{"formula": "NbW3Se7Te", "sg": "P3m1", "case": "uniaxially strained by +3% along [1-100]", "xc": "TM", "DOS within ~0.4 eV of E_F [states/eV per atom]": 0.250}